{"compound": "lithium cadmium nitride (Li4CdN2)", "space_group": "R-3m, no. 166", "method": "r²SCAN", "volume per atom [Å^3/atom]": 10.9}
{"compound": "RbTaSI4", "space_group": "C2, no. 5", "method": "r²SCAN", "formation energy from the elements [eV per atom]": -1.13}
{"compound": "strontium gold antimonide (Sr2AuSb)", "space_group": "Fm-3m, no. 225", "method": "GGA-PBEsol", "remark": "without LO-TO splitting", "highest Γ-point phonon frequency [1/cm]": 121}
{"compound": "Ti-W compound Ti2W", "space_group": "I4/mmm, no. 139", "system": "(001) biaxial strain, ε = +1.5%", "method": "GGA-PBEsol", "lowest optical-branch frequency at the BZ center (negative for an imaginary mode) [1/cm]": 167.0}